Computed values

Task: estimate the r2SCAN result for the 193Ir Mössbauer parameters of Ca2MnIrO6 (C2/m).
Answer: quadrupole splitting (Ir) -3.01 mm/s, field gradient Vzz (Ir) -19.5 ×10²¹ V/m² and field gradient's asymmetry (Ir) 0.09

Task: estimate the G0W0 from HSE06 result for iridarsenite (IrAs2) (r²SCAN-relaxed geometry).
Answer: theoretical least direct gap 1.51 eV

Task: estimate the r2SCAN result for Ba3MgSb2O9 (P63/mmc).
Answer: hole polaron mass 6.4 m_e

Task: estimate the r2SCAN + SOC result for Ti2Sn (Pnma).
Answer: magnetic anisotropy constant 0.024 MJ/m³ and magnetic anisotropy energy 0.0042 meV per magnetic atom

Q: What does r2SCAN + SOC give for V2CoPt3 (Cmmm)?
A: The magnetic anisotropy constant is 1.21 MJ/m³ and the magnetic anisotropy energy is 0.21 meV per magnetic atom.

Q: What does r2SCAN+rVV10 give for AlAsO4(01-12) on top of InNbO4(010)?
A: The interface dipole is 1.19 eV.

Task: estimate the r2SCAN result for LiNiTc2O8 (P-3m1).
Answer: spin wave stiffness 310 meV Å² and exchange stiffness 0.82 pJ/m

Q: What does r2SCAN + SOC give for MnFeSn4 (I422)?
A: The orbital moments (spins along [1 −1 0], Mn) is 0.035 μB, the orbital moments (spins along [1 −1 0], Fe) is 0.080 μB, the orbital moments (spins along c, Mn) is 0.018 μB and the orbital moments (spins along c, Fe) is 0.086 μB.

Q: What does r2SCAN+rVV10 give for GeBi2Te4 on GaS?
A: The interface dipole is 0.016 eV.

Q: What does r2SCAN give for the 197Au Mössbauer spectrum of PdPtAgAu (R3m)?
A: The quadrupole splitting (Au) is 0.64 mm/s, the field gradient Vzz (Au) is 6.07 ×10²¹ V/m² and the field gradient's asymmetry (Au) is 0.00.

Q: What does r2SCAN + SOC give for Na2Mn2SnS6 (C2/m)?
A: The orbital moments (spins along [1 0 −0.91], Mn) is -0.005 μB and the orbital moments (spins along [1 0 0.93], Mn) is 0.005 μB.

Q: What does r2SCAN give for K2PaPuO6 (P4/mmm)?
A: The net moment is 0.00 μB per atom.

Task: estimate the HSE06 + SOC result for holes in Bi2B8O15 (P-1).
Answer: highest power factor over relaxation time (300 K) 3.3 ×10¹⁰ W/(m K² s), highest power factor over relaxation time (600 K) 6.1 ×10¹⁰ W/(m K² s) and highest power factor over relaxation time (900 K) 9.0 ×10¹⁰ W/(m K² s)

Q: What does r2SCAN give for Co2RhPt (P4/mmm) (remark: metallic, and in good metals electrons carry most of the heat)?
A: The bulk over shear modulus is 2.14, the transverse sound speed is 2.83 km/s, the mean sound speed is 3.16 km/s, the Debye temperature is 399 K and the minimum lattice thermal conductivity is 1.1 W/(m K).

Task: estimate the r2SCAN result for Ag3TcBr2Cl6 (C2/m).
Answer: Curie temperature 130 K, mean field temperature 185 K and Curie Weiss temperature 185 K

Task: estimate the r2SCAN result for CeAuIn (P-62m).
Answer: field gradient's asymmetry (In) 0.03